Calculated properties

reaction SiCl₂(SH)(g) + e⁻ → SiCl₂⁻(g) + SH(g)
functional: ωB97M-V//ωB97X-D3(BJ)
remark: not checked against measurements
thermochemical threshold E_th(0 K): 0.79 eV

beta-trisilicon tetranitride, Y-for-Si substitution
functional: DFT-r2SCAN
Bader charge of the Y atom in charge state 0: 2.07 e
Bader charge of the Y atom in charge state -1: 2.02 e

3R-molybdenum(IV) sulfide, Sn-for-Mo substitution
functional: r2SCAN+rVV10
Sn–S nearest-neighbour bond length for charge 0: 2.51 angstrom
distance of the Sn atom from the lattice site, charge 0: 0.01 angstrom
Sn–S nearest-neighbour bond length for charge -1: 2.51 angstrom
distance of the Sn atom from the lattice site, charge -1: 0.01 angstrom
Sn–S nearest-neighbour bond length for charge -2: 2.51 angstrom
distance of the Sn atom from the lattice site, charge -2: 0.02 angstrom

Cu(111) (clean surface), reaction HfCl4 → HfCl3* + Cl* at a full inhibitor layer of hexanethiol (bound by HexSH → C6H13S* + ½ H2; 6.1 per nm²), surface cell area 1.48 nm², p = 10 Pa
functional: transition-state theory on optB88-vdW//r2SCAN+rVV10
remark: not checked against measurements; an inhibitor lifts off the surface, over an unknown barrier; from a constrained structure, not a true saddle; includes a rearrangement of the surface; the inhibitors move aside, over an unknown barrier; the top may be a constrained point on the way into the layer; with estimated vibrations
Arrhenius activation energy of the surface reaction starting from the adsorbed state at 250 °C: 1.91 eV
log10 k_fwd (k_fwd in s⁻¹, adsorbed reactant) at 250 °C: -5.7
base-10 logarithm of the per-site forward rate in s⁻¹ at 250 °C, assuming no reverse reaction: -15.4

SiHF₃(ads) → SiHF₂(ads) + F(ads) on the Ru(0001) surface
functional: harmonic transition-state theory on r2SCAN+rVV10//rev-vdW-DF2
remark: the same calculation in rev-vdW-DF2 missed its lab check on barriers; the path may rise further; it probably has a faster way to split; only an estimate, as no saddle converged
log₁₀ of the forward rate constant k_f (s⁻¹) at 200 °C: 6.0
log₁₀ of the forward rate constant k_f (s⁻¹) at 300 °C: 7.1
log₁₀ of the forward rate constant k_f (s⁻¹) at 400 °C: 7.8
log10 of the backward rate constant in site⁻¹ s⁻¹ at 300 °C and unit coverages: -0.6
reactive sticking coefficient at 300 °C (log10): -5.4

a-GaZnO (Ga:Zn = 2:1), Zn atom (neighbours O at 1.99, 2.02 and 2.04 Å; H at 1.71 Å; nearest metal Zn at 2.90 Å; 1.71 Å from the defect) at an O vacancy holding one H (charge 0; as H on metal; the missing O was bonded to 2 Ga and 2 Zn; nearest metals Ga at 1.9 Å, Zn at 2.1 Å, Ga at 2.1 Å, Zn at 3.2 Å and Ga at 3.2 Å)
functional: HSE06 on r2SCAN geometries
remark: a learned potential made the glass; this form is never the stable one in HSE06
s-orbital spin population in the atom's PAW sphere: 0.011 electrons
p-projected spin density integrated over the atomic PAW sphere: 0.011 electrons
d contribution to the atomic spin moment inside the PAW sphere: 0.004 electrons

gaseous CHF3, 10 Pa in a N₂ background of 100 Pa
functional: unimolecular rate theory on ωB97M-V//PBE0-D3(BJ)
remark: this method missed its lab check on main-group rates
common logarithm of the total one-step unimolecular decomposition rate constant, in s⁻¹, at 100 °C: -28.3
common logarithm of the total one-step unimolecular decomposition rate constant, in s⁻¹, at 200 °C: -19.6
common logarithm of the total one-step unimolecular decomposition rate constant, in s⁻¹, at 300 °C: -14.0
common logarithm of the total one-step unimolecular decomposition rate constant, in s⁻¹, at 400 °C: -10.1

non-crystalline In–Ga–Zn oxide with [In]:[Ga]:[Zn] = 1:2:1, In atom (neighbours O at 2.09, 2.14, 2.17, 2.21 and 2.27 Å; nearest metal Ga at 2.97 Å; 2.28 Å from the defect) with the most spin in its sphere at an O vacancy (charge +1; the missing O was bonded to 2 In, 1 Ga and 1 Zn; nearest metals Zn at 2.1 Å, In at 2.2 Å, In at 2.3 Å, Ga at 2.5 Å and In at 3.3 Å)
functional: DFT-r2SCAN
remark: a learned potential made the glass; this form is never the stable one in HSE06
s-orbital spin population in the atom's PAW sphere: 0.048 electrons
p-projected spin density integrated over the atomic PAW sphere: 0.047 electrons
d contribution to the atomic spin moment inside the PAW sphere: 0.014 electrons

4H-SiC [P63mc], As on Si's site next to interstitial O, 4H polytype, charge 0, spin 1/2, on the quasi-cubic site of Si, about C1 symmetry, nucleus: As with 4 C at 1.89 to 1.92 Å, part of the defect, 3.66 Å from the atom with the most spin
functional: PBEsol on HSE06 geometries
remark: this charge is never the stable one; probably depends on the cell's size; rough, as it's sensitive to the k-mesh; the isotropic part lacks core polarization; in a test radical the isotropic part was over 25% off the all-electron value
isotropic hyperfine coupling to arsenic-75: 163 MHz
⁷⁵As anisotropic hyperfine constant b (A∥ = a + 2b): 1.94 MHz

neutral Cr atom interacting with a neutral Tc atom in vacuum, screened-to-unscreened ratio of the internuclear potential, for the lowest state found
functional: scalar-relativistic r2SCAN
remark: not checked against measurements
screening function Φ(R = 0.25 Å): 0.177
screening function Φ(R = 0.3 Å): 0.140
screening function Φ(R = 0.35 Å): 0.109
screening function Φ(R = 0.4 Å): 0.0867
screening function Φ(R = 0.45 Å): 0.0700
screening function Φ(R = 0.5 Å): 0.0570

non-polar orthorhombic (Pbcn) HfO2 with Ga on 18.8% of the cation sites and compensating vacancies on 4.69% of the O sites, stress-free, one quasi-random Hf26Ga6O61 cell
functional: r2SCAN+rVV10
remark: not checked against measurements
theoretical VBM–CBM gap (counting any defect levels): 4.00 eV

W(110) (clean surface), reaction EtSH → C2H5S* + H* (by C-H scission; EtSH = ethanethiol), lateral cell area: 1.13 nm²
functional: optB88-vdW//r2SCAN+rVV10
remark: not checked against measurements
energy change of reaction from isolated reactants to adsorbed products: -1.84 eV

Ge(110) with a monolayer of H (one on each outermost Ge atom), etch step (*Ge)(*GeH)GeF2 + HF(g) → (*Ge)GeF3 + *GeH2 (HF breaking the Ge-Ge chain bond; once the site has reacted with 1 HF), periodic slab with a lateral area of 1.36 nm²
functional: transition-state theory on HSE06-D3(BJ)//r2SCAN+rVV10 with a ωB97M-V cluster correction
remark: r2SCAN+rVV10 missed its lab check on barriers
log10 reaction rate (s⁻¹ per free site, from gas, 1 Torr, 25 °C): -22.5
log10 reaction rate (s⁻¹ per free site, from gas, 1 Torr, 250 °C): -11.7
log10 reaction rate (s⁻¹ per free site, from gas, 1 Torr, 600 °C): -5.9
log10 of the rate constant in s⁻¹ for passage from the adsorbed state through the TS at 25 °C: -16.9
log10 of the rate constant in s⁻¹ for passage from the adsorbed state through the TS at 250 °C: -4.5

neutral Li atom interacting with a neutral Mg atom in vacuum, lowest-energy electronic solution found, head-on encounter, energy as E_CM
functional: scalar-relativistic r2SCAN
remark: not checked against measurements
classical turning point at 1 eV: 2.056 angstrom
classical turning point at 3 eV: 1.646 angstrom
classical turning point at 10 eV: 1.149 angstrom
classical turning point at 30 eV: 0.826 angstrom
classical turning point at 100 eV: 0.569 angstrom
classical turning point at 300 eV: 0.3554 angstrom

O₂ molecule at an interstitial site in amorphous InGaZnO with an In:Ga:Zn ratio of 1:1:4, cavity-adjacent site, triplet η¹-O₂ on Zn when q = 0, r(Zn–O) = 2.48 Å, terminal O not metal-coordinated
functional: DFT-HSE06
remark: a learned potential made the glass; not checked against measurements, and a related check on crystals missed; one site in one model
(0/2-) defect level below the bottom of the conduction band: 0.55 eV
(0/1-) defect level below the bottom of the conduction band: 0.65 eV
(1-/2-) defect level below the bottom of the conduction band: 0.46 eV

w-AlN:B with B at 20.8% of cation sites, zero pressure, one Al₃₈B₁₀N₄₈ SQS, single-domain state
functional: r2SCAN+rVV10
remark: not checked against measurements
33 component of the piezoelectric stress tensor e: 0.97 C/m²
31 component of the piezoelectric stress tensor e: -0.36 C/m²
15 component of the piezoelectric stress tensor e: -0.12 C/m²
clamped-film piezoelectric coefficient e31,f: -0.66 C/m²

amorphous InGaZnO₄ quenched at 3 K/ps, O atom (bonded to 2 In and 1 Ga; 2.67 Å from the defect) at interstitial H (charge -1; as a hydroxyl; nearest metals Zn at 2.3 Å, Ga at 2.3 Å, In at 2.5 Å, Ga at 2.8 Å and In at 2.8 Å)
functional: DFT-r2SCAN
remark: not checked against measurements; a learned potential made the glass; it may ionize in a larger cell; metals trap two of the electrons, and in HSE06 such forms are almost never as stable as charge +1; without the cell's charged background, about 0.2 eV higher per unit of positive charge; with the core hole its sign may differ
initial-state ΔBE(O 1s) vs. the O mean in the defect-free film: 0.04 eV
initial-state oxygen 1s core-electron binding energy minus that of the same atom without the defect: 0.01 eV

hcp Ti(0001) / C11b MoSi2(110) junction, stacking from bottom to top, 7:3 coincidence cell, strain ≤ 0.5%, close-packed rows rotated by 19° from one crystal to the next
functional: r2SCAN + Landauer transport
remark: this method missed its lab check on sharp joins of pure metals; an idealized interface; may not be converged; sensitive to the cell, as the crystal has few channels
Sharvin-corrected specific resistance: 10.2 fΩ m²
average electron reflection coefficient, incident from the bottom Ti: 90.3 %
average electron reflection probability on incidence from the upper MoSi₂: 42.4 %
Landauer conductance per unit area: 0.06493 ×10¹⁵ S/m²

one Ga atom on substrate-free monolayer 1H-MoS₂ with an isolated O_S point defect in the top S sublayer, adatom arriving from the upper side, at its relaxed position, 81-atom periodic layer
functional: r2SCAN+rVV10
remark: the spin state depends on the k-mesh
highest occupied molecular orbital (HOMO) energy with respect to the vacuum on the atom's side of the sheet: -4.33 eV
LUMO energy relative to the vacuum level on the atom's side: -4.24 eV

α-cristobalite SiO2(101) with 4.9 single silanols per nm², reaction O-AlEt2* + H2O → O-AlEt(OH)* + C2H6 (co-reactant's ligand exchange; following O-H* + AlEt3 → O-AlEt2* + C2H6; the grafted Al is bonded to one O and one OH of the surface), 1.63 nm² cell
functional: r2SCAN+rVV10
remark: not checked against measurements
adsorption energy before reaction (negative if bound): -1.02 eV
net reaction energy including product desorption, from separated reactants to separated products: -1.07 eV
best-site reaction energy including product desorption, from separated reactants to separated products (best of the sites found): -1.98 eV
E(adsorbed products) − E(separated reactants), before desorption: -1.43 eV
energy required to desorb the gaseous product: 0.37 eV

YGe3 [Cmcm], r2SCAN structure, axes c < a < b
functional: LAK
resistivity–mean free path product for transport along a, constant-λ approximation: 12.7 ×10⁻¹⁶ Ω m²
(ρ₀λ)_b, constant mean free path: 41.5 ×10⁻¹⁶ Ω m²
ρλ along the c axis at constant λ: 12.3 ×10⁻¹⁶ Ω m²
product of bulk resistivity and electron mean free path ρ_0λ (constant λ, conductivity averaged over directions): 16.3 ×10⁻¹⁶ Ω m²

reaction of MoBr₄ gas with 2 BH₃ gas to form solid molybdenum, 2 BHBr₂(g) and 2 H₂(g)
functional: optB88-vdW//rev-vdW-DF2
remark: this method missed its lab check, putting depositions too far uphill
reaction energy without zero-point or thermal corrections: -1.96 eV
Gibbs free energy change at 200 °C for gaseous reactants and products each at 1 bar: -2.47 eV
Gibbs free energy change at 300 °C for gaseous reactants and products each at 1 bar: -2.56 eV
Gibbs free energy change at 400 °C for gaseous reactants and products each at 1 bar: -2.64 eV

an adlayer of ScCp on Sc/Si-terminated ScSi(010) (axes c < a < b), 1.6 nm² cell
functional: r2SCAN+rVV10//rev-vdW-DF2
remark: not checked against measurements; lies above a mixture of thinner and denser layers in rev-vdW-DF2
mean formation energy per adsorbate at 1.9 per nm², against Sc(s), CH₄(g) and H₂(g): 4.53 eV

bare NiAl(110) surface, surface Al atom (bonded to 6 Ni and 4 Al, and to Mo of the adsorbate; 0.1 Å above the adsorbate-free surface's top heavy atom; one of 2 alike) beside reacted Mo(CO)6 (split into C5MoO5 (on Al and Ni) and CO (on Ni)), 1.08 nm⁻² coverage
functional: r2SCAN ΔSCF on r2SCAN+rVV10 geometries
remark: its lab check passed, but had no case like this; its calibration, in a metal, may not carry over; other products may be lower
Al 2p3/2 binding energy (referenced to the Fermi level, calibrated to one measured line): 72.47 eV